Calculated properties

[r²SCAN+D3(BJ)] SrBaTi2O6 (space group P4/mmm, no. 123): electron band mass = 0.62 m₀
[r²SCAN+D3(BJ)] ZnCdGaIn3O8 (space group R3m, no. 160): electron band mass = 0.21 m₀
[PBE] YNiSb (space group F-43m, no. 216) (remark: doubtful: the gap is so narrow that the bands may be inverted): electron band mass = 0.78 m₀
[r²SCAN] cubic ZrO2 (space group Fm-3m): electron band mass = 0.85 m₀
[GLLB-SC] Hf3TiS8 (space group P2/m, no. 10), cell parameters taken from Hf3ZrS8 (remark: doubtful): electron band mass = 0.90 m₀
[PBEsol] Ba5P4 (space group Pnma), +1.6% uniaxial strain along [001], other dimensions held (remark: doubtful): electron band mass = 1.45 m₀
[RPBE] InGa3O6 (space group Cm, no. 8): electron band mass = 0.19 m₀
[GFN1-xTB (tight binding)] Mo3WSe8 (space group Imm2, no. 44), +2.4% isotropic strain within the (010) plane: electron band mass = 0.96 m₀
[PBE+D4] Ga4TeSe3 (space group P3m1): electron band mass = 0.08 m₀
[PW91] YLiTi2O6 (space group Pmn2_1, no. 31) (remark: doubtful): electron band mass = 2.10 m₀
[PW91] corundum-type In2O3 (space group R-3c), +3.6% biaxial strain in the (0001) plane: electron band mass = 0.11 m₀; vs experimental value: unstrained In2O3 (Ia-3): electron mass 0.3 m_e (crystalline)
[PBEsol] SnPt2S2Te3Se, nanosheet, uniaxial Δa/a_0 = +2.4% at fixed transverse dimensions, with a the shortest lattice vector: electron band mass = 1.02 m₀
[PBE] Sc2Ge2O5 (space group P-3m1, no. 164): electron band mass = 0.61 m₀
[PBE+D3] SnSi4C5 (space group R3m, no. 160): electron band mass = 0.37 m₀
[PBEsol] Ge2STe (space group Cm, no. 8), -2% isotropic strain within the (100) plane (remark: doubtful): electron band mass = 0.17 m₀
[PBEsol] Li7VAs4 (space group C2/c): electron band mass = 1.54 m₀